Calculations on hexagonal La2O3 (P-3m1) with r²SCAN yield a ΔEf of -3.68 eV atom⁻¹. Measurements on it find a formation enthalpy of -1793.7 kJ/mol (A-type, 298 K).